Co$_2$NiSi$_6$ [I4/mmm, no. 139], (101) surface plane, 3.7 Å film; DFT-PBE; surface energy per unit area 1.53 J/m^2
TaNbC2 [P-6m2]; DFT-PBEsol; DOS near E$_F$ (about ±0.4 eV) 0.739 states/eV per atom
InGaSeTe, nanosheet; DFT-HSE06 (remark: doubtful); IP 5.29 eV
wurtzite cadmium telluride [P6$_3$mc, no. 186], (10-10) surface plane, 11.9 Å film; DFT (LDA); IP 5.46 eV; vs observed: CdTe (phase not stated): ionisation energy 5.78 eV (p-type, quoted as hole affinity)
PtCuAl$_4$ [R-3m, no. 166], (11-20) surface plane, 4.1 Å film; DFT-PBE (remark: doubtful: it includes the strain energy of another functional's geometry); surface energy per unit area 1.41 J/m^2
RuCoSi$_2$ [P2$_1$, no. 4], (001) surface plane, 9.1 Å film; DFT-PBEsol; surface energy per unit area 2.10 J/m^2
NaLiMgMn$_3$O$_8$ [R3m, no. 160]; DFT-r2SCAN (remark: doubtful: it includes the strain energy of another functional's geometry); E$_{mix}$ (ref. Li$_2$MgMn$_3$O$_8$ and Na$_2$MgMn$_3$O$_8$, both R-3m) 7.250 meV atom⁻¹
CuPt-ordered In$_{0.5}$Ga$_{0.5}$As [R3m, no. 160], (11-20) surface plane, 8.4 Å film; DFT (LDA); conduction band minimum below the vacuum level 4.00 eV
ordered GaSe$_{0.75}$S$_{0.25}$, nanosheet; PBE+D4 (remark: doubtful); conduction band minimum below the vacuum level 3.98 eV
ordered Ba$_{0.5}$Sr$_{0.5}$F$_2$ [R-3m, no. 166]; DFT-PBE; m$_e$* 0.50 m₀
RuCuAl4 [I422], (100) surface, 5.9 Å film; DFT-PBEsol; mean nearest-neighbor separation 2.485 Å; film thickness measured between the outermost atomic centers 4.637 Å; shortest interatomic distance 2.467 Å
ordered Mg$_{0.4}$Zn$_{0.6}$O [R-3m, no. 166], Cu atom occupying a Zn lattice site (site 2 of 2), 1 in 12; PBEsol+U; computed maximum bandgap in the neighbourhood of the Fermi energy 1.531 eV; computed E$_{LUMO}$ − E$_{HOMO}$ 1.531 eV; vs observed: Mg0.4Zn0.6O (alloy, wurtzite, P63mc): optical gap 4.35 eV (film, 298 K, direct-gap plot, excitonic edge, barrier layer, optical transmittance)
cadmium sulfide [P6$_3$/mmc, no. 194], (11-20) surface plane, 11.5 Å film; DFT-PBEsol; conduction band minimum below the vacuum level 5.03 eV; vs observed: CdS (P63mc): electron affinity 4.5 eV (approximate value)
Ge$_2$As$_2$Te$_5$ [P-3m1, no. 164], In atom occupying a Ge lattice site, 1 in 8; rev-vdW-DF2; computed E$_{LUMO}$ − E$_{HOMO}$ 0.000 eV
AlCu [C2/m, no. 12], (100) surface plane, 7.6 Å film; DFT-PBEsol; work function φ 4.60 eV
TiPdSi2 [Pmc21]; MACE-MPA-0 (machine-learned potential); bulk elastic modulus 73 GPa
Ni$_3$AgZn$_4$ [Cmmm, no. 65]; MACE-MPA-0 (machine-learned potential) (remark: without LO-TO splitting); highest-frequency Γ mode without LO–TO splitting 213 cm^-1
zirconia [Pca2$_1$, no. 29], (010) surface plane, 10.1 Å film; DFT-PBEsol; mean nearest-neighbor separation 2.058 Å; film thickness measured between the outermost atomic centers 9.294 Å; shortest interatomic distance 1.969 Å
calcium carbide-I [I4/mmm, no. 139]; DFT-r2SCAN; formation energy -0.21 eV atom⁻¹; vs observed: formation enthalpy -62.7 kJ/mol, or -0.217 eV/atom (298 K)
o-zirconium ruthenium phosphide; DFT (LDA); DOS near E$_F$ (about ±0.4 eV) 0.554 states/eV per atom
La$_3$Al$_3$N$_2$O$_6$ [Cm, no. 8], neutral Al vacancy (4-fold site), 28-atom cell; DFT-PBEsol; average displacement of first-nearest-neighbor atoms away from the defect site 0.431 Å; largest host-atom relaxation distance 0.840 Å
ordered Al$_{0.25}$In$_{0.75}$As [P-43m, no. 215]; DFT-PBE; volume 27.9 Å3/atom
aluminum [Fm-3m, no. 225], neutral H at an interstitial site, 27-atom cell, from the pure elements; DFT-PBE; defect formation energy 0.83 eV
Mo$_3$InSe$_3$ [P6$_3$/m, no. 176], (0001) surface plane, 6.7 Å film; DFT-PBEsol; mean nearest-neighbor separation 2.630 Å; film thickness measured between the outermost atomic centers 4.512 Å; shortest interatomic distance 2.455 Å